DFT results

formula	space group	case	method	remark	result
HfPt2Au	P4/mmm	(110) surface, 9.7 Å film	HSE06	-	WF 4.79 eV
monoclinic SnHfSr₂Ba₂S₈	Pm	-	r2SCAN	-	mean atomic volume 29.0 Å3/atom
orthorhombic AgRhLa₂Mg₄	Amm2	K dopant on a La site (13-fold site), 1 in 8	PBEsol	-	density of states within about 0.4 eV of the Fermi energy 0.607 states/eV per atom
trigonal Ag₂SrTe₂	P3̄m1	neutral vacancy on the Ag sublattice, 45-atom cell	HSE06	-	calculated largest E_g near the Fermi energy 1.846 eV; calculated occupied-unoccupied gap 0.000 eV
monoclinic ordered AlAs₀.₄Sb₀.₆	Cm	(010) slab, 4.2 Å film	PBEsol	-	electron affinity (EA) 3.80 eV
monoclinic Hg₃Cd₂Se₂Te₃	Cm	neutral Se-on-Te antisite defect (next to 1 Cd and 3 Hg), 30-atom cell	r2SCAN	-	mean outward displacement of first-shell atoms from the defect site -0.125 Å; largest displacement magnitude among host-lattice atoms 0.181 Å
trigonal Ti₆N	P3̄1m	-	r2SCAN	-	calculated density 4.630 g/cm3; average nearest-neighbour interatomic distance 2.079 Å; unit-cell edge length a 5.120 Å; lattice constant c 4.757 Å; mean nearest-neighbor distance d_NN(Ti) 2.079 Å
monoclinic CuAuGe₄P₄	P2/c	-	GAM	-	calculated bandgap energy 0.00 eV
trigonal AlAgY	P31m	-	HSE06	-	density of states within about 0.4 eV of the Fermi energy 0.467 states/eV per atom
tetragonal Rh₂NbCa	P4/mmm	(110) slab, 4.4 Å film	HSE06	doubtful: it includes the strain energy of another functional's geometry	surface energy σ 1.33 J/m²
rhombohedral CuRb₂Cs₃Sb₂	R3̄m	(101̄0) slab, 9.0 Å film	HSE06	-	average nearest-neighbour interatomic distance 3.266 Å; slab thickness d between the centres of the outermost atoms 11.49 Å; min. internuclear distance 2.525 Å
tetragonal Ga₃RhCa	I4mm	Li dopant on a Ga site (8-fold site), 1 in 15	r2SCAN	-	unit-cell edge length a 4.239 Å; lattice constant c 10.60 Å; ⟨d_NN⟩ (dopant site, 8-fold coordination) 2.776 Å; ΔV/V (per-atom volumes) 0.000 %
Mg3Ru2Ga3	P-62m	Pt substituting for Ru, 1 in 6	r2SCAN	-	substitution energy -0.88 eV
trigonal IrMn₈Nb₃	P3m1	neutral vacancy on the Mn sublattice (site 2 of 4), 36-atom cell, from the pure elements	PBEsol	-	E_form 2.42 eV
orthorhombic RhInO₃	Pnma	(001) slab, 7.9 Å film	HSE03	-	calculated E_g^dir 1.877 eV
Zn₂LaAs₂	-	(101̄1) thin film, about 10 Å thick (on the ordered crystal's own axes), with Ga for the outermost Zn	HSEsol+SOC	-	WF 3.60 eV